First-principles data

According to PBE, Al substituting for Si in Si4Ge3C (P-43m) (25% Al) has an a of 5.329 Å, an average nearest-neighbor distance at the doped site of 2.058 Å and a ΔV/V (per-atom volumes) of 1.484 %.

According to PBEsol, a (110)-oriented surface of B2 W0.5Mo0.5 (thickness t = 6.7 Å) has an E_surf of 3.42 J m⁻².